Computed values

crystal, symmetry, case, method, remark, result
Al5Ir6Mn(100) surface, Cmmm, "Al5Ir6Mn-terminated, with Al5Ir6Mn beneath", DFT (r2SCAN), -, direction-averaged surface stress (tensile positive) 4.4 N/m
NbGaSr2O6, I4/m, gallium on the niobium site (Ga(Nb)), r2SCAN with HSE06 band edges, further charges may be stable, charge-state transition level (-1/-2) referenced to the VBM 1.18 eV; charge-state transition level (-1/-2) under the CBM 3.78 eV
Cu2Bi2O2SeS, P4mm, "neutral selenium vacancy (V(Se)), Se-rich", DFT (r2SCAN), -, E_form 2.5 eV
Ba13Bi11O36, P-1, "(010) surface, ending in 4 O over 2 O", DFT (r2SCAN), -, direction-averaged surface stress (tensile positive) 0.1 N/m
Zn2SiO4(21-31) surface, R-3, "Zn-terminated, with Zn and 3 O beneath, from the bulk band edges", DFT (r2SCAN), -, electron affinity 4.1 eV
BaGe4O9, P321, self-trapped electron polaron, DFT (r2SCAN), "The perfect crystal gains by a distortion that a defect or a carrier set off in another calculation, so it is probably unstable at 0 K, and these numbers are for the undistorted form", stabilisation energy of the self-trapped state 0.09 eV; trap level below the conduction band edge 2.36 eV; strain energy of the distorted lattice 2.27 eV
spinel Ga2ZnO4(111) surface, -, "terminated by half a plane of Ga, with Zn beneath", DFT (r2SCAN), -, displacement of surface gallium atoms away from the middle of the slab -0.25 Å
NiGdO3(010) surface, Pnma, "terminated by half a plane of O, with Ni beneath and, on the other side, terminated by half a plane of O, with GdO beneath", DFT (r2SCAN), -, mean surface excess energy per unit area 1.85 J/m^2; tensile surface stress averaged over both faces and all in-plane directions 0.8 N/m
GaBiTeO6, P312, "tellurium vacancy (V(Te)), in the growth that favours it most", r2SCAN with HSE06 band edges, -, defect formation energy with E_F halfway between the VBM and CBM 5.46 eV
Rh2BaSi9, C2/c, "substitutional boron on the silicon site (B(Si)), site 4e at 0 0.75 0.25", r2SCAN with HSE06 band edges, -, charge-state transition level (0/-1) referenced to the VBM 0.00 eV; charge-state transition level (0/-1) under the CBM 0.34 eV
rhombohedral Cr2S3(11-26) surface, R-3, "terminated by 3 S, with Cr beneath", DFT (r2SCAN), -, surface energy σ 0.8 J/m^2
Cd2K3SbO6, C2/m, substitutional dysprosium on the cadmium site (Dy(Cd)), r2SCAN with HSE06 band edges, 4f levels left out, charge-state transition level (+1/0) referenced to the VBM 3.28 eV; charge-state transition level (+1/0) under the CBM 0.05 eV
Hg4MgSe5(103) surface, I-4m2, "Hg-terminated, with Se, Hg, Se, Hg, Se and Mg beneath", r2SCAN+rVV10, -, WF 4.4 eV
LiGeTaO5(110) surface, C2/c, "Ge-terminated, with LiO2 beneath, from the bulk band edges", DFT (r2SCAN), -, electron affinity 3.3 eV
4H-SiC, P6_3mc, "substitutional lead on the carbon site (Pb(C)), site 2b at 1/3 2/3 0.44", hybrid DFT (HSE06), -, "zero-phonon line (ZPL) for electron capture at q = +1 2.06 eV; relaxation energy E_rel (electron capture, initial charge +1) 0.41 eV; ⟨ħω⟩ (e⁻ capture, initial q = +1) 80 meV; HR factor S, lower limit (e⁻ capture, charge state +1) 5.2; classical NMP barrier (e⁻ capture, initial charge state +1) 1.62 eV; vertical emission energy for radiative electron capture by the +1 state 1.64 eV"
LaPtIn, P-62m, "neutral Pt vacancy, site 1a at 0 0 0, Pt-rich", DFT (r2SCAN), -, E_form 2.5 eV
Cd4SeS3, R3m, "In on Cd's site, site 3a at 0 0 0", r2SCAN+rVV10 with HSE06 band edges, -, charge-state transition level (+1/0) referenced to the VBM 1.69 eV; charge-state transition level (+1/0) under the CBM 0.02 eV
Sr3CaHf4O12, Pm, "N on O's site, site 2c at 0.71 0.29 0.69, in the growth that favours it most", r2SCAN with HSE06 band edges, further charges may be stable, defect formation energy with E_F halfway between the VBM and CBM 1.44 eV
Nd2BiO2, I4/mmm, "neutral O vacancy, O-rich", DFT (r2SCAN), -, E_form 5.9 eV
NaLi3(NH2)4, I-4, "(001) surface, ending in half a plane of Na over 2 H", DFT (r2SCAN), -, mean surface excess energy per unit area 0.19 J/m^2; energy of occupied surface states above the valence band maximum 0.28 eV; tensile surface stress averaged over both faces and all in-plane directions -0.1 N/m
anti-Ruddlesden-Popper Ca4Sb2O, I4/mmm, "Ca and Sb on each other's sites, charge: 0", r2SCAN+rVV10, -, energy cost of swapping two nearby atoms 8.02 eV
GaFeNi2(111) surface, Fm-3m, "terminated by half a plane of Ga, with Ni beneath", DFT (r2SCAN), -, WF 4.8 eV
AuPS4, P-1, -, r2SCAN+rVV10 with HSE06 band edges, -, p-type pinning energy E_pin(p) − E_VBM 0.03 eV
barite-type CrBaO4(001) surface, -, "O-terminated, with O and Ba beneath, from the bulk band edges", hybrid DFT (HSE06), -, electron affinity 4.0 eV
ZnAgPO4, P2_1, "zinc vacancy (V(Zn)), site 2a at 0.48 0.69 0.17", hybrid DFT (HSE06), further charges may be stable, charge-state transition level (-1/-2) referenced to the VBM 1.62 eV; charge-state transition level (-1/-2) under the CBM 2.27 eV
TaLi5O5, C2/m, lithium self-interstitial (Li(i)), r2SCAN with HSE06 band edges, further charges may be stable, charge-state transition level (+1/0) referenced to the VBM 4.62 eV; charge-state transition level (+1/0) under the CBM 0.75 eV
Mg0.375Zn0.625Al2O4, Fd-3m, random-alloy phase, hybrid DFT (HSE06), -, theoretical E_g (with SOC) 6.33 eV; theoretical E_g bowing factor 0.45 eV
Al2InAg3Se6(103) surface, I-4, "terminated by 2 Se, with Se and 3 Al beneath, from the bulk band edges", hybrid DFT (HSE06), -, ionization energy 6.3 eV
Hg2P2O7·2H2O, P-1, "substitutional sulfur on the oxygen site (S(O)), site 2i at 0.16 0.76 0.02, in equilibrium with the phases into which the crystal would decompose", r2SCAN with HSE06 band edges, further charges may be stable, "E_f(q = +1, E_F = E_VBM) 4.13 eV; E_f(q = 0, E_F = E_VBM) 5.01 eV"
alpha-quartz SiO2, P3_221, interstitial sodium atom paired with substitutional hafnium on the silicon site (Na(i)–Hf(Si)), DFT (r2SCAN), the host may rearrange around Hf_Si–Na_i(-1); the host may rearrange around Na_i(-1), association energy for Hf(Si)⁰ + Na(i)⁻¹ → (Hf(Si)–Na(i))⁻¹ (isolated defects minus complex) 1.09 eV
PaCl5(110) surface, C2/c, "Cl-terminated, with Cl and Cl beneath", r2SCAN+rVV10, -, surface energy σ 0.1 J/m^2
baddeleyite-type HfO2, -, hafnium self-interstitial (Hf(i)), hybrid DFT (HSE06), further charges may be stable, 0–0 transition energy for hole capture starting from charge state +3 3.16 eV; relaxation energy for hole capture in charge state +3 0.80 eV; emission peak energy for radiative hole capture in charge state +3 2.36 eV; photoluminescence linewidth at 300 K for recombination of a valence-band hole with the defect in charge state +3 0.60 eV